Calculated properties

When Na₂PbCl₄ [Cmmm] is calculated with DD-RSH-CAM, the calculated band-gap energy is 6.13 eV. When Zn₃Cu [P6₃/mmc] is calculated with DFT (LDA), the mean density of states in a window of roughly ±0.2 eV centred on E_F is 0.238 states/eV per atom. When Rh3CuAl2 [P4/mmm] is calculated with MACE-MPA-0 (machine-learned potential), the c44 is 117.6 GPa, the Poisson's ratio (Hill) is 0.282, the longitudinal wave velocity of the polycrystalline aggregate is 6.009 km/s, the transverse wave speed c_T in a polycrystalline solid is 3.309 km/s and the Debye temperature from elastic constants is 462.4 K. We ran PET-MAD-S 1.6 (machine-learned potential) on IrAl₃ [Cmcm] and found that its atomic volume is 15.0 Å³/atom.